DFT results

Crystal, Symmetry, System, Theory, Remark, Substitution energy [eV]
Sb4Te3, R-3m, "Ag substituting for Sb (3-fold site), 1 in 16", TM, doubtful: it includes the strain energy of another functional's geometry, 0.99
CdZn7S5Se3, P3m1, "Sb substituting for S (site 2 of 5), 1 in 15", OFR2, doubtful: it includes the strain energy of another functional's geometry, 2.82
Ta4CuGa, "P4/mcc, no. 124", "Nb substituting for Ta, 1/16 substitution", SevenNet-0 (machine-learned potential), -, -0.04
Hf3Fe2Ni, "P4/mmm, no. 123", "Pd substituting for Ni, 1/4 substitution", GGA-PBEsol, -, -0.27
LaNiO6At, "P312, no. 149", "Ba substituting for La, 1/6 substitution", SOGGA, doubtful: it includes the strain energy of another functional's geometry, 2.49
Sc5P4O, "I4, no. 79", "La substituting for Sc (13-fold site), 1/15 substitution", SCAN, doubtful: it includes the strain energy of another functional's geometry, 0.62
LaSc2BiO6, "Pmm2, no. 25", "Pb substituting for Bi, 1/4 substitution", r²SCAN, -, 1.55
AgCuS, "Cmcm, no. 63", "Br substituting for S, 1/8 substitution", LDA, doubtful: it includes the strain energy of another functional's geometry, 1.24
CaSiN2, "Pna2_1, no. 33", "As substituting for N (site 2 of 2), 1/16 substitution", HSE06, doubtful: it includes the strain energy of another functional's geometry, 2.95
stannite-type Cu2HgGeS4, -, "Se substituting for Ge, 1/5 substitution", r²SCAN, -, 2.77
monoclinic ZnWO4, -, "Pt substituting for Zn, 1/4 substitution", r²SCAN, -, 4.68
FrLiZnPo2, "I-4m2, no. 119", "Bi substituting for Po, 1/10 substitution", HSE06, -, 1.73
HfSHBr, -, "In substituting for Hf in a sheet, 1/9 substitution", GGA-PBEsol, -, 4.88
delta-WN, P-6m2, "Zr substituting for W, 1 in 18", r²SCAN+SOC, -, -3.84
Pb5SnS2Te4, "Pm, no. 6", "Bi substituting for Pb (site 3 of 5), 1/10 substitution", LDA, doubtful: it includes the strain energy of another functional's geometry, 0.73
YMnCrSi2, "I-4m2, no. 119", "La substituting for Y, 1/5 substitution", GGA-PBEsol, -, 0.57
Bi3InSe6, "Cmc2_1, no. 36", "Cd substituting for In, 1/4 substitution", r²SCAN+D3(BJ)-ATM, -, 1.14
MgCd3Se3Te, "P3m1, no. 156", "Cl substituting for Se (site 3 of 3), 1/12 substitution", GAM, -, 0.01
orthorhombic black P, -, "substitutional Cl, 1/24 substitution", r²SCAN, doubtful: it includes the strain energy of another functional's geometry, 2.02
ordered Ta0.375Nb0.625P, "Cm, no. 8", "C substituting for P (site 4 of 8), 1/16 substitution", GGA-PBEsol, -, 2.55
TaWMo5, I4mm, "Hf substituting for Mo (site 1 of 5), 1 in 25", HSE06, -, 1.13
HfWRuC, "P-6m2, no. 187", "Re substituting for W, 1/8 substitution", HSE06, -, 0.42
ZrCu4Al8, "C2/m, no. 12", "Ga substituting for Al (12-fold site), 1/16 substitution", r²SCAN+D3(BJ), doubtful: it includes the strain energy of another functional's geometry, 0.25
Zr4Co7Ge6, Im-3m, "Ag substituting for Zr, 1 in 8", PET-OMAD-S (machine-learned potential), -, 3.10
MgGeP2, I-42d, "Au substituting for Ge, 1 in 8", r²SCAN, -, 2.51
RuIr2Co, "I-4m2, no. 119", "Ag substituting for Ir (site 1 of 2), 1/16 substitution", PET-OMat-S (machine-learned potential), -, 1.94
Ga7PAs2Sb4, "Cm, no. 8", "Si substituting for As (site 2 of 2), 1/6 substitution", r²SCAN+SOC, doubtful: it includes the strain energy of another functional's geometry, 1.19
Sc2CoAl8, "P4/mmm, no. 123", "Ti substituting for Sc, 1/8 substitution", HSE06, -, 0.36
GeSe2, "I-42d, no. 122", "I substituting for Se, 1/32 substitution", LDA, doubtful: it includes the strain energy of another functional's geometry, 0.76
TiNiAl5, "R3m, no. 160", "Hf substituting for Ti, 1/4 substitution", AM05, doubtful: it includes the strain energy of another functional's geometry, 0.30
Al4Hf2NbC6, "R-3m, no. 166", "vanadium substituting for Hf, 1/8 substitution", GGA-PBEsol, doubtful, 2.09
KBS2, R-3c, "Cs substituting for K, 1 in 6", r²SCAN+rVV10, doubtful: it includes the strain energy of another functional's geometry, 0.03